Calculated properties

Compound  Case  Theory  Remark  Log10 of the uptake rate on Cu(111) over that on SiOCH (250 °C)
uncovered Cu(111) compared with a SiOCH surrogate, methylated amorphous SiO2 carrying 2.8 Si-bound CH3 and 1.4 OH per nm²  initial uptake of bis(ethylcyclopentadienyl)ruthenium after the inhibitor acetic acid (100 Pa; a layer with a one-molecule gap in each cell wherever it stays, which leaves SiOCH with none), partial pressure of the precursor: 10 Pa  transition-state theory on rev-vdW-DF2//r²SCAN+rVV10 (no better than guessing on published processes)  this method missed its lab check on sticking probabilities; first steps on ideal surfaces, not a film's selectivity; one patch of a glass that a learned potential made; the slab may have a lower form; this approach missed its lab check on selectivity; uptake on Cu(111) is rough; uptake on SiOCH may be too high  1.8